formula; space group; case; functional; remark; surface energy [J m-2]; measured
SrLaPt2P2 (11-20); P-3m1; 6.2 Å thick layer; HISS; doubtful: it includes the strain energy of another functional's geometry; 1.27; -
Sc2ZnAl (110); P4/mmm; 7.0 Å thick layer; DFT-r2SCAN; -; 1.44; -
Pt2Au (100); I4/mmm; 5.6 Å thick layer; DFT-HSE06; doubtful: it includes the strain energy of another functional's geometry; 1.74; -
CsRb2LaF6 (010); C2/m; 7.0 Å thick layer; DFT-r2SCAN; -; 0.17; -
Sc5Pd4Zn (110); P4/mmm; 4.6 Å thick layer; DFT-HSE06; doubtful: it includes the strain energy of another functional's geometry; 1.24; -
NbMnIrAl (110); F-43m; 6.4 Å thick layer; PET-OMat-S (machine-learned potential); -; 2.12; -
YRh2Ga2; P4/nmm; (100) surface, 8.4 Å film; HISS; doubtful: it includes the strain energy of another functional's geometry; 1.54; -
Pb3SnS4 (010); P21/m; 8.3 Å thick layer; DFT (LDA); doubtful: it includes the strain energy of another functional's geometry; 0.35; -
NaOsO3; Pnma; (100) surface, 8.0 Å film; DFT-r2SCAN; -; 1.36; -
Ta5Sn (010); Cmmm; 6.8 Å thick layer; DFT-HSE06; doubtful: it includes the strain energy of another functional's geometry; 3.33; -
CuTiGe (11-20); P63mc; 6.1 Å thick layer; DFT-HSE06; doubtful: it includes the strain energy of another functional's geometry; 1.73; -
Cu2ZnO3 (100); Pmmn; 7.8 Å thick layer; WC; doubtful: it includes the strain energy of another functional's geometry; 1.07; -
hexagonal YH3O3 (0001); -; 8.7 Å thick layer; DFT-PBEsol; -; 0.70; -
Sr3Cu2O5; Immm; (010) surface, 5.9 Å film; DFT-r2SCAN; -; 1.13; -
IrPtSn4 (101); P4/mmm; 7.4 Å thick layer; SCAN+rVV10; doubtful: it includes the strain energy of another functional's geometry; 0.88; -
Na3NbSe4 (001); I-43m; 7.4 Å thick layer; AM05; doubtful: it includes the strain energy of another functional's geometry; 0.17; -
Mg4CuO5; I4/mmm; (110) surface, 6.3 Å film; DFT-PBEsol; doubtful; 0.95; -
TaNbC2 (001); I41/amd; 6.7 Å thick layer; vdW-DF; doubtful: it includes the strain energy of another functional's geometry; 1.49; -
RbNaZnS2 (100); C2/c; 10.1 Å thick layer; MS1; doubtful: it includes the strain energy of another functional's geometry; 0.52; -
scotlandite (PbSO3); -; (010)-oriented surface, 5.3 Å thick layer; DFT-PBEsol; -; 0.30; -
NbW4Mo (11-20); P3m1; 4.5 Å thick layer; DFT-r2SCAN; -; 3.18; -
La2PdO2; I4/mmm; (101) surface, 11.3 Å film; MACE-MPA-0 (machine-learned potential); -; 0.54; -
ZnSe (001); P42/mnm; 12.0 Å thick layer; PET-OMat-S+D3(BJ) (machine-learned potential); -; 0.53; ZnSe (F-43m): surface energy = 0.6 J/m² ((110) face, fracture energy, fracture experiments)
RbHg2InTe4 (010); I222; 4.4 Å thick layer; PET-MAD-S 1.6 (machine-learned potential); -; 0.13; -